{"compound": "Y-doped polar orthorhombic (Pca2_1) ZrO2 with Y on 6.25% of cation sites, compensating vacancies on 1.56% and uncompensated vacancies on 3.12% of the O sites", "system": "0 GPa, one Zr30Y2O61 quasirandom supercell, spatially uniform +P to −P switching, cross-plane oxygen motion through Pbcm", "method": "DFT (PBEsol)", "remark": "not checked against measurements", "switching barrier [meV per formula unit]": 124.5, "energy of the reversed state relative to the start, with the dopants left in place [meV per formula unit]": 18.5, "spontaneous polarization (half the charge switched along c) [μC/cm²]": 66.7}
{"compound": "polar orthorhombic (Pca21) ZrO2 with Ti on 6.25% of the cation sites", "system": "(001) film at -3% biaxial strain, one quasi-random Zr30Ti2O64 cell, uniform polarization reversal with the polar and spacer layers swapping roles", "method": "HSE06 on r2SCAN+rVV10 geometries", "remark": "not checked against measurements", "switching barrier [meV per formula unit]": 45.4}
{"compound": "wurtzite AlN doped with 33.3% In on the cation sites", "system": "(0001) film, biaxial strain ε = -3%, one Al32In16N48 quasirandom cell, lowest-lying unconstrained +P to −P path found, 48 f.u.", "method": "r2SCAN meta-GGA", "remark": "not checked against measurements", "switching barrier [meV per formula unit]": 92.8}
{"compound": "polar orthorhombic (Pca21) Hf0.5Zr0.5O2 with Sn on 6.25% of the cation sites", "system": "0 GPa, one Hf15Zr15Sn2O64 quasirandom supercell, lowest of the unconstrained ferroelectric switching paths found, 32 formula units", "method": "DFT-LDA", "remark": "not checked against measurements", "switching barrier [meV per formula unit]": 55.3}
{"compound": "Al-doped polar orthorhombic (Pca2_1) Hf0.5Zr0.5O2 with Al on 6.25% of cation sites, compensating vacancies on 1.56% and uncompensated vacancies on 3.12% of the O sites", "system": "no applied stress, one quasirandom Hf15Zr15Al2O61 supercell, single-domain homogeneous reversal by way of the T phase (P4_2/nmc)", "method": "r2SCAN+rVV10", "remark": "not checked against measurements", "switching barrier [meV per formula unit]": 67.3, "energy of the reversed state relative to the start, with the dopants left in place [meV per formula unit]": 58.4, "spontaneous polarization (half the charge switched along c) [μC/cm²]": 51.1}
{"compound": "polar orthorhombic (Pca21) ZrO2 with Al on 12.5% of the cation sites, Ti on 6.25% of the cation sites and compensating vacancies on 3.12% of the O sites", "system": "stress-free, one quasi-random Zr26Al4Ti2O62 cell, lowest unconstrained path found for polarization reversal in 32 formula units", "method": "DFT-LDA", "remark": "not checked against measurements", "switching barrier [meV per formula unit]": 1.6}
{"compound": "wurtzite AlN doped with 33.3% Lu on the cation sites", "system": "(0001) film, biaxial strain ε = +1%, one Al32Lu16N48 quasirandom cell, lowest-lying unconstrained +P to −P path found, 48 f.u.", "method": "DFT (PBEsol)", "remark": "not checked against measurements", "switching barrier [meV per formula unit]": 47.2}
{"compound": "polar orthorhombic (Pca21) ZrO2 with Gd on 6.25% of the cation sites and compensating vacancies on 1.56% of the O sites", "system": "(111) film at 0% biaxial strain, one quasi-random Zr30Gd2O63 cell, uniform polarization reversal with the polar and spacer layers swapping roles", "method": "r2SCAN+rVV10", "remark": "not checked against measurements", "switching barrier [meV per formula unit]": 20.7, "energy of the reversed state relative to the start, with the dopants left in place [meV per formula unit]": 5.6, "spontaneous polarization (half the charge switched along c) [μC/cm²]": 47.7, "spontaneous polarization (normal to the film) [μC/cm²]": 27.7}
{"compound": "polar orthorhombic (Pca21) ZrO2 with Ca on 3.12% of the cation sites and compensating vacancies on 1.56% of the O sites", "system": "(111) film at -3% biaxial strain, one quasi-random Zr31CaO63 cell, lowest unconstrained path found for polarization reversal in 32 formula units", "method": "DFT (PBEsol)", "remark": "not checked against measurements; the path passes a structure below both polar states", "switching barrier [meV per formula unit]": 18.6}
{"compound": "Li and V co-doped wurtzite AlN (4.17% and 4.17% of cation sites, respectively)", "system": "0 GPa, one Al44Li2V2N48 quasirandom supercell, lowest of the unconstrained ferroelectric switching paths found, 48 formula units", "method": "DFT-LDA", "remark": "not checked against measurements", "switching barrier [meV per formula unit]": 84.7}
{"compound": "wurtzite AlN with Gd on 33.3% of the cation sites", "system": "(0001) film at 0% biaxial strain, one quasi-random Al32Gd16N48 cell, lowest unconstrained path found for polarization reversal in 48 formula units", "method": "DFT-LDA", "remark": "not checked against measurements", "switching barrier [meV per formula unit]": 29.7}
{"compound": "polar Pca2₁ HfO2 containing Mg on 3.12% of cation sites together with compensating O-site vacancies on 1.56% of O sites", "system": "(001) thin film, in-plane biaxial strain -2%, one Hf31MgO63 quasirandom supercell, homogeneous ferroelectric switching with the path passing through the tetragonal polymorph", "method": "HSE06 on r2SCAN+rVV10 geometries", "remark": "not checked against measurements", "switching barrier [meV per formula unit]": 63.7}
{"compound": "polar Pca2₁ ZrO2 containing Mn on 3.12% of cation sites together with compensating O-site vacancies on 1.56% of O sites", "system": "no applied stress, one quasirandom Zr31MnO63 supercell, single-domain homogeneous reversal by way of the T phase (P4_2/nmc)", "method": "DFT (PBEsol)", "remark": "not checked against measurements", "switching barrier [meV per formula unit]": 32.1, "energy of the reversed state relative to the start, with the dopants left in place [meV per formula unit]": 8.4, "spontaneous polarization (half the charge switched along c) [μC/cm²]": 50.2}
{"compound": "wurtzite GaN with Sc on 50% of the cation sites, with the dopants filling whole columns along c", "system": "stress-free, Ga24Sc24N48 cell, lowest unconstrained path found for polarization reversal in 48 formula units", "method": "HSE06 on r2SCAN+rVV10 geometries", "remark": "not checked against measurements", "switching barrier [meV per formula unit]": 69.0}
{"compound": "wurtzite GaN", "system": "(0001) film at +2% biaxial strain, uniform polarization reversal through the layered hexagonal structure", "method": "DFT-LDA", "remark": "not checked against measurements", "switching barrier [meV per formula unit]": 485.2}
{"compound": "polar Pca2₁ Hf0.5Zr0.5O2 containing Fe on 6.25% of cation sites together with compensating O-site vacancies on 1.56% of O sites", "system": "σ = 0, one Hf15Zr15Fe2O63 SQS supercell, coherent polarization reversal with polar/spacer layer exchange", "method": "r2SCAN meta-GGA", "remark": "not checked against measurements; another path to the same state is lower", "switching barrier [meV per formula unit]": 63.0}